DFT results

## Hf adatom on θ-TaN(0001) with 1 ML NH at the next N sites
transition-state theory on RPBE results
remark: the same calculation in r2SCAN+rVV10 missed its lab check on barriers; it has partly or wholly broken a bond of the surface; an idealized termination; the prefactor is assumed, and may be tenfold off
k_hop per path along the easiest direction (T = 25 °C): 1.2e-15 s⁻¹
k_hop per path along the easiest direction (T = 100 °C): 5.7e-10 s⁻¹
k_hop per path along the easiest direction (T = 250 °C): 0.0018 s⁻¹
k_hop per path along the easiest direction (T = 400 °C): 7.5 s⁻¹

## silicon adatom on rhodium (100)
transition-state theory on r²SCAN+rVV10 results
remark: this method missed its lab check on barriers; the program warned about an electronic state
k_hop per path along the easiest direction (T = 25 °C): 8.6e-11 s⁻¹
k_hop per path along the easiest direction (T = 100 °C): 3.6e-06 s⁻¹
k_hop per path along the easiest direction (T = 250 °C): 0.66 s⁻¹
k_hop per path along the easiest direction (T = 400 °C): 550 s⁻¹

## single iron adatom on a bare GaN(10-10) surface
transition-state theory on rev-vdW-DF2 with r²SCAN+rVV10's prefactor results
remark: the same calculation in r2SCAN+rVV10 missed its lab check on barriers; the adatom is metastable, as it's lower once it enters or rearranges the surface
k_hop per path along the easiest direction (T = 25 °C): 3.9e+07 s⁻¹
k_hop per path along the easiest direction (T = 100 °C): 3.7e+08 s⁻¹
k_hop per path along the easiest direction (T = 250 °C): 4.7e+09 s⁻¹
k_hop per path along the easiest direction (T = 400 °C): 2e+10 s⁻¹

## a single Cl adatom on Al(100)
transition-state theory on PBEsol with r²SCAN+rVV10's prefactor results
remark: the same calculation in r2SCAN+rVV10 missed its lab check on barriers; only a scale, as the barrier is under 3 kT
k_hop per path along the easiest direction (T = 100 °C): 1.6e+11 s⁻¹
k_hop per path along the easiest direction (T = 250 °C): 3.6e+11 s⁻¹
k_hop per path along the easiest direction (T = 400 °C): 5.7e+11 s⁻¹

## single Mn adatom on one-layer WS2
transition-state theory on PBEsol with r²SCAN+rVV10's prefactor results
remark: the same calculation in r2SCAN+rVV10 missed its lab check on barriers; assumes that the spin changes freely along the path; functionals disagree on its spin
k_hop per path along the easiest direction (T = 25 °C): 380 s⁻¹
k_hop per path along the easiest direction (T = 100 °C): 38000 s⁻¹
k_hop per path along the easiest direction (T = 250 °C): 7e+06 s⁻¹
k_hop per path along the easiest direction (T = 400 °C): 1.3e+08 s⁻¹

## a single Pd adatom on Si(100)-(2×1), with one H on each dimer atom
transition-state theory on r²SCAN+rVV10 results
remark: this method missed its lab check on barriers; the adatom is metastable, as it's lower once it enters or rearranges the surface
k_hop per path along the easiest direction (T = 25 °C): 10000 s⁻¹
k_hop per path along the easiest direction (T = 100 °C): 530000 s⁻¹
k_hop per path along the easiest direction (T = 250 °C): 4.8e+07 s⁻¹
k_hop per path along the easiest direction (T = 400 °C): 5.8e+08 s⁻¹

## zinc adatom on copper (110)
transition-state theory on PBEsol with r²SCAN+rVV10's prefactor results
remark: the same calculation in r2SCAN+rVV10 missed its lab check on barriers
k_hop per path along the easiest direction (T = 25 °C): 8.8e+07 s⁻¹
k_hop per path along the easiest direction (T = 100 °C): 6.8e+08 s⁻¹
k_hop per path along the easiest direction (T = 250 °C): 6.9e+09 s⁻¹
k_hop per path along the easiest direction (T = 400 °C): 2.5e+10 s⁻¹

## isolated Ge adatom on monolayer-H-covered diamond(111), one H bonded to each top C atom
transition-state theory on PBEsol with r²SCAN+rVV10's prefactor results
remark: the same calculation in r2SCAN+rVV10 missed its lab check on barriers; only a scale, as the barrier is under 3 kT
k_hop per path along the easiest direction (T = 25 °C): 2.1e+11 s⁻¹
k_hop per path along the easiest direction (T = 100 °C): 3e+11 s⁻¹
k_hop per path along the easiest direction (T = 250 °C): 4.5e+11 s⁻¹
k_hop per path along the easiest direction (T = 400 °C): 5.6e+11 s⁻¹

## single adsorbed tungsten atom on (110)-oriented molybdenum strained 1.5% in biaxial tension
transition-state theory on RPBE with r²SCAN+rVV10's prefactor results
remark: not checked against measurements
k_hop per path along the easiest direction (T = 25 °C): 3.7 s⁻¹
k_hop per path along the easiest direction (T = 100 °C): 800 s⁻¹
k_hop per path along the easiest direction (T = 250 °C): 360000 s⁻¹
k_hop per path along the easiest direction (T = 400 °C): 1.1e+07 s⁻¹

## a single In adatom on TiN(111), with a full layer of O in the places of the next N
transition-state theory on r²SCAN+rVV10 results
remark: this method missed its lab check on barriers; an idealized termination; only a scale, as the barrier is under 3 kT
k_hop per path along the easiest direction (T = 25 °C): 1.2e+11 s⁻¹
k_hop per path along the easiest direction (T = 100 °C): 1.9e+11 s⁻¹
k_hop per path along the easiest direction (T = 250 °C): 3.1e+11 s⁻¹
k_hop per path along the easiest direction (T = 400 °C): 4.1e+11 s⁻¹

## a single Ga adatom on bare InP(110)
transition-state theory on HSE06//r²SCAN+rVV10 with r²SCAN+rVV10's prefactor results
remark: the same calculation in r2SCAN+rVV10 missed its lab check on barriers; only a scale, as the barrier is under 3 kT
k_hop per path along the easiest direction (T = 250 °C): 1.3e+11 s⁻¹
k_hop per path along the easiest direction (T = 400 °C): 2.3e+11 s⁻¹

## single Sn adatom on one-layer MoTe2
transition-state theory on rev-vdW-DF2 results
remark: the same calculation in r2SCAN+rVV10 missed its lab check on barriers; relaxed in another spin state, of nearly the same energy; assumes that the spin changes freely along the path; functionals disagree on its spin; the prefactor is assumed, and may be tenfold off
k_hop per path along the easiest direction (T = 25 °C): 1.2e+11 s⁻¹
k_hop per path along the easiest direction (T = 100 °C): 3.4e+11 s⁻¹

## single Au adatom on bare CoSi2(111), ending in a Si-Co-Si trilayer
transition-state theory on RPBE with r²SCAN+rVV10's prefactor results
remark: the same calculation in r2SCAN+rVV10 missed its lab check on barriers
k_hop per path along the easiest direction (T = 25 °C): 3.3e+06 s⁻¹
k_hop per path along the easiest direction (T = 100 °C): 6.7e+07 s⁻¹
k_hop per path along the easiest direction (T = 250 °C): 2.1e+09 s⁻¹
k_hop per path along the easiest direction (T = 400 °C): 1.4e+10 s⁻¹

## lone Co adatom on the Cr-alloyed Ta(110) surface, with Cr in 25% of top-layer sites
transition-state theory on RPBE with PBEsol's prefactor results
remark: not checked against measurements; functionals disagree on its spin; the added element's arrangement is assumed
k_hop per path along the easiest direction (T = 25 °C): 0.042 s⁻¹
k_hop per path along the easiest direction (T = 100 °C): 25 s⁻¹
k_hop per path along the easiest direction (T = 250 °C): 36000 s⁻¹
k_hop per path along the easiest direction (T = 400 °C): 2e+06 s⁻¹

## single gold adatom on platinum (111) subjected to 3% in-plane biaxial compression
transition-state theory on r²SCAN+rVV10 results
remark: not checked against measurements; the adatom is partly embedded, or the surface buckles under it; probably depends on the cell's size; the program warned about an electronic state; the prefactor is assumed, and may be tenfold off; only a scale, as the barrier is under 3 kT
k_hop per path along the easiest direction (T = 400 °C): 1.1e+12 s⁻¹

## one aluminum atom adsorbed on a 1T-phase SnS2 monolayer
transition-state theory on rev-vdW-DF2 with r²SCAN+rVV10's prefactor results
remark: the same calculation in r2SCAN+rVV10 missed its lab check on barriers
k_hop per path along the easiest direction (T = 25 °C): 1.2e-09 s⁻¹
k_hop per path along the easiest direction (T = 100 °C): 3.7e-05 s⁻¹
k_hop per path along the easiest direction (T = 250 °C): 5.0 s⁻¹
k_hop per path along the easiest direction (T = 400 °C): 3500 s⁻¹

## a single Ni adatom on bare wurtzite ZnO(10-10)
transition-state theory on PBEsol with r²SCAN+rVV10's prefactor results
remark: the same calculation in r2SCAN+rVV10 missed its lab check on barriers; the adatom is metastable, as it's lower once it enters or rearranges the surface; assumes that the spin changes freely along the path
k_hop per path along the easiest direction (T = 25 °C): 4900 s⁻¹
k_hop per path along the easiest direction (T = 100 °C): 300000 s⁻¹
k_hop per path along the easiest direction (T = 250 °C): 3.4e+07 s⁻¹
k_hop per path along the easiest direction (T = 400 °C): 4.6e+08 s⁻¹

## one silver atom adsorbed on a 1T-phase PtS2 monolayer
transition-state theory on HSE06//r²SCAN+rVV10 with r²SCAN+rVV10's prefactor results
remark: the same calculation in r2SCAN+rVV10 missed its lab check on barriers; the program warned about an electronic state; may depend on the cell and k-mesh
k_hop per path along the easiest direction (T = 25 °C): 8.6e+08 s⁻¹
k_hop per path along the easiest direction (T = 100 °C): 3.8e+09 s⁻¹
k_hop per path along the easiest direction (T = 250 °C): 2.1e+10 s⁻¹
k_hop per path along the easiest direction (T = 400 °C): 5.4e+10 s⁻¹

## adsorbed Sb monomer on the clean (0001) surface of beta-Si3N4
transition-state theory on r²SCAN+rVV10 results
remark: this method missed its lab check on barriers; the surface is metastable, as it has a lower form
k_hop per path along the easiest direction (T = 25 °C): 3.3e-14 s⁻¹
k_hop per path along the easiest direction (T = 100 °C): 6.3e-09 s⁻¹
k_hop per path along the easiest direction (T = 250 °C): 0.0067 s⁻¹
k_hop per path along the easiest direction (T = 400 °C): 15 s⁻¹

## a single Re adatom on Pd(111)
transition-state theory on PBEsol results
remark: the same calculation in r2SCAN+rVV10 missed its lab check on barriers; functionals disagree on its spin
k_hop per path along the easiest direction (T = 25 °C): 1.6e+11 s⁻¹

## a single Cu adatom on Zn(0001)
transition-state theory on r²SCAN+rVV10 results
remark: this method missed its lab check on barriers; only a scale, as the barrier is under 3 kT
k_hop per path along the easiest direction (T = 25 °C): 8.7e+11 s⁻¹
k_hop per path along the easiest direction (T = 100 °C): 1.1e+12 s⁻¹
k_hop per path along the easiest direction (T = 250 °C): 1.3e+12 s⁻¹
k_hop per path along the easiest direction (T = 400 °C): 1.5e+12 s⁻¹

## nitrogen adatom on hafnium (0001)
transition-state theory on PBEsol results
remark: the same calculation in r2SCAN+rVV10 missed its lab check on barriers
k_hop per path along the easiest direction (T = 25 °C): 0.00099 s⁻¹
k_hop per path along the easiest direction (T = 100 °C): 1.8 s⁻¹
k_hop per path along the easiest direction (T = 250 °C): 9900 s⁻¹
k_hop per path along the easiest direction (T = 400 °C): 1.2e+06 s⁻¹

## a single W adatom on one layer of pseudomorphic Ru on Ir(111)
transition-state theory on r²SCAN+rVV10 results
remark: not checked against measurements; the program warned about an electronic state; the added element's arrangement is assumed
k_hop per path along the easiest direction (T = 25 °C): 27 s⁻¹
k_hop per path along the easiest direction (T = 100 °C): 4300 s⁻¹
k_hop per path along the easiest direction (T = 250 °C): 1.4e+06 s⁻¹
k_hop per path along the easiest direction (T = 400 °C): 3.3e+07 s⁻¹

## sulfur adatom on silver (111)
transition-state theory on PBEsol with r²SCAN+rVV10's prefactor results
remark: the same calculation in r2SCAN+rVV10 missed its lab check on barriers
k_hop per path along the easiest direction (T = 25 °C): 1.3e+09 s⁻¹
k_hop per path along the easiest direction (T = 100 °C): 6.6e+09 s⁻¹
k_hop per path along the easiest direction (T = 250 °C): 4.2e+10 s⁻¹
k_hop per path along the easiest direction (T = 400 °C): 1.2e+11 s⁻¹

## single bismuth adatom on a bare ZrN(100) surface
transition-state theory on RPBE with r²SCAN+rVV10's prefactor results
remark: the same calculation in r2SCAN+rVV10 missed its lab check on barriers; the program warned about an electronic state
k_hop per path along the easiest direction (T = 25 °C): 530 s⁻¹
k_hop per path along the easiest direction (T = 100 °C): 46000 s⁻¹
k_hop per path along the easiest direction (T = 250 °C): 7.6e+06 s⁻¹
k_hop per path along the easiest direction (T = 400 °C): 1.3e+08 s⁻¹

## single Cl adatom on one-layer MoSe2
transition-state theory on rev-vdW-DF2 with r²SCAN+rVV10's prefactor results
remark: the same calculation in r2SCAN+rVV10 missed its lab check on barriers
k_hop per path along the easiest direction (T = 25 °C): 8.3e+09 s⁻¹
k_hop per path along the easiest direction (T = 100 °C): 2.1e+10 s⁻¹

## silicon adatom on rhenium (0001)
transition-state theory on RPBE with r²SCAN+rVV10's prefactor results
remark: the same calculation in r2SCAN+rVV10 missed its lab check on barriers
k_hop per path along the easiest direction (T = 25 °C): 1.1e+09 s⁻¹
k_hop per path along the easiest direction (T = 100 °C): 5.9e+09 s⁻¹
k_hop per path along the easiest direction (T = 250 °C): 3.8e+10 s⁻¹
k_hop per path along the easiest direction (T = 400 °C): 1.1e+11 s⁻¹

## single adsorbed tungsten atom on (0001)-oriented titanium strained 3% in biaxial tension
transition-state theory on RPBE results
remark: not checked against measurements; functionals disagree on its spin; the prefactor is assumed, and may be tenfold off
k_hop per path along the easiest direction (T = 25 °C): 2.5e+10 s⁻¹
k_hop per path along the easiest direction (T = 100 °C): 9.4e+10 s⁻¹
k_hop per path along the easiest direction (T = 250 °C): 4.7e+11 s⁻¹

## magnesium adatom on tungsten (211)
transition-state theory on PBEsol results
remark: the same calculation in r2SCAN+rVV10 missed its lab check on barriers
k_hop per path along the easiest direction (T = 25 °C): 1.9e+08 s⁻¹
k_hop per path along the easiest direction (T = 100 °C): 1.3e+09 s⁻¹
k_hop per path along the easiest direction (T = 250 °C): 1.2e+10 s⁻¹
k_hop per path along the easiest direction (T = 400 °C): 4.2e+10 s⁻¹

## single tantalum adatom on a bare RuAl(110) surface
transition-state theory on rev-vdW-DF2 results
remark: the same calculation in r2SCAN+rVV10 missed its lab check on barriers
k_hop per path along the easiest direction (T = 25 °C): 3.3e-17 s⁻¹
k_hop per path along the easiest direction (T = 100 °C): 2.1e-11 s⁻¹
k_hop per path along the easiest direction (T = 250 °C): 8.8e-05 s⁻¹
k_hop per path along the easiest direction (T = 400 °C): 0.41 s⁻¹

## individual osmium atom on otherwise adsorbate-free W2N(001) with a tetragonal β-Mo2N-type lattice
transition-state theory on RPBE with rev-vdW-DF2's prefactor results
remark: the same calculation in r2SCAN+rVV10 missed its lab check on barriers; the adatom is metastable, as it's lower once it enters or rearranges the surface; the surface is metastable, as it has a lower form
k_hop per path along the easiest direction (T = 25 °C): 1.8e-12 s⁻¹
k_hop per path along the easiest direction (T = 100 °C): 1.1e-07 s⁻¹
k_hop per path along the easiest direction (T = 250 °C): 0.031 s⁻¹
k_hop per path along the easiest direction (T = 400 °C): 32 s⁻¹

## silicon adatom on magnesium (0001)
transition-state theory on r²SCAN+rVV10 results
remark: this method missed its lab check on barriers
k_hop per path along the easiest direction (T = 25 °C): 4e+10 s⁻¹
k_hop per path along the easiest direction (T = 100 °C): 1.1e+11 s⁻¹